DFT results

| compound | space group | case | method | remark | γ$_{surf}$ [J/m²] |
|---|---|---|---|---|---|
| Cd27Be6Ga2S35 | P1 | (010) surface | DFT (r2SCAN) | - | 0.60 |
| RaRh2P4 | I4/mmm | (321) surface | DFT (r2SCAN) | - | 0.70 |
| intermetallic RuPt | P4/nmm, tetragonal | (001) facet | DFT (r2SCAN) | - | 1.80 |
| Mo$_{3}$Sb (molybdenum antimonide) | Pm$\bar{3}$n, cubic | (310) facet | DFT (r2SCAN) | - | 1.90 |
| Sr$_{4}$Bi$_{2}$O (strontium bismuth oxide) | I4mm, tetragonal | (103) facet | r2SCAN+rVV10 | may be polar | 0.82 |
| Th2NiN | Cmcm | (150) surface, no spin | DFT (LDA) | - | 1.37 |
| Yb$_{4}$ZrN$_{4}$ (ytterbium zirconium nitride) | P2/m, monoclinic | (10$\bar{1}$) facet | DFT (r2SCAN) | - | 1.36 |
| Pt2Zn | Pmma | (101) surface | DFT (r2SCAN) | - | 1.60 |
| Co7Zn4Si | Immm | (001) surface | DFT (r2SCAN) | - | 1.61 |
| Sc2Hf2ZrSi3 | Cmcm | (001) surface | DFT (r2SCAN) | - | 1.74 |
| Pt$_{3}$Rh$_{6}$Se$_{16}$ (platinum rhodium selenide) | P2/m, monoclinic | (001) facet | r2SCAN+rVV10 | - | 0.39 |
| intermetallic LiMgCuAl | F$\bar{4}$3m, cubic | (111) facet | DFT (r2SCAN) | - | 1.01 |
| SrCoGe$_{2}$ (strontium cobalt germanide) | Cmcm, orthorhombic | (110) facet | DFT (r2SCAN) | - | 0.88 |
| intermetallic Zr$_{4}$W$_{3}$Mo$_{3}$Re$_{2}$ | C2/m, monoclinic | (112) facet | DFT (r2SCAN) | - | 3.07 |
| ZrVC2 | P63/mmc | (10-10) surface | DFT (r2SCAN) | - | 1.90 |
| Gd7AlV8O32 | Fmm2 | (100) surface | DFT (r2SCAN) | - | 0.55 |
| intermetallic LiTa$_{3}$Ru$_{4}$ | I4/mmm, tetragonal | (102) facet | DFT (r2SCAN) | - | 2.95 |
| Mg6Rh | Cmcm | (100) surface | DFT (r2SCAN) | - | 0.85 |
| ZrTaOs2 | Fm-3m | (111) surface | DFT (r2SCAN) | - | 2.38 |
| Pb$_{2}$Gd$_{2}$O$_{7}$ (lead gadolinium oxide) | Fd$\bar{3}$m, cubic | (111) facet | DFT (r2SCAN) | may be polar | 1.03 |
| BiTiRuO$_{6}$ (bismuth titanium ruthenium oxide) | P312, trigonal | (10$\bar{1}$1) facet | DFT (r2SCAN) | - | 0.78 |
| TiTe$_{3}$ (titanium telluride) | P2$_{1}$/m, monoclinic | (100) facet | r2SCAN+D4 | - | 0.21 |
| Nb$_{3}$Co$_{3}$CuInSn$_{2}$ | Imm2, orthorhombic | (101) facet, spin polarization neglected | DFT (r2SCAN) | may be polar | 2.02 |
| wurtzite AlSb | - | (21$\bar{3}$0) facet | r2SCAN+rVV10 | - | 0.70 |